DFT results

PBE gives Hf$_2$Ni$_2$GeSi$_3$ in Pm, #6 a ΔH$_f$ of -0.38 eV per atom.